Computed values

TM run on Cr1 Ir6 Ti1 in P4/mmm finished: density of electronic states g(E) within roughly 0.4 eV on either side of the Fermi level = 0.754 states/eV per atom, spin polarisation of the electronic states near the Fermi level = 27.12 %, highest spin magnetic moment among all atomic sites = 1.548 μ_B
rev-vdW-DF2 run on Pt1 Ti3 in Pm3̄n finished: density of electronic states g(E) within roughly 0.4 eV on either side of the Fermi level = 1.232 states/eV per atom
HISS run on C1 Hf2 Mg1 in R3m finished: density of electronic states g(E) within roughly 0.4 eV on either side of the Fermi level = 0.433 states/eV per atom
MGGAC run on Bi8 Rh3 Y4 in P4̄m2 finished: density of electronic states g(E) within roughly 0.4 eV on either side of the Fermi level = 0.598 states/eV per atom
PBEsol+D3(BJ) run on H2 I1 Li1 Se1 in Pmma, neutral H interstitial, 40 atoms per supercell finished: total magnetic moment per cell = 1 μ_B, highest spin magnetic moment among all atomic sites = 0.275 μ_B
PET-OMat-S (machine-learned potential) run on Mg1 Pb2 S1 Se2 in P3m1 finished: Voigt–Reuss–Hill shear modulus = 25.15 GPa, VRH Young's modulus = 64.48 GPa, C11 = 75.81 GPa, C12 = 33.43 GPa, C13 = 36.31 GPa, C33 = 80.53 GPa
PBEsol run on Hf4 Ir1 Zn3 in Pmmm, neutral Hf monovacancy (next to 6 Hf, 4 Ir and 4 Zn), vs. pure elements, 32 atoms/cell finished: ΔE_f = 1.8 eV
HSE06 run on C1 P3 S4 Y8 in R3̄m, Lu at the Y position (next to 1 C, 2 P and 3 S), substituted fraction x = 1/16 finished: density of electronic states g(E) within roughly 0.4 eV on either side of the Fermi level = 0.233 states/eV per atom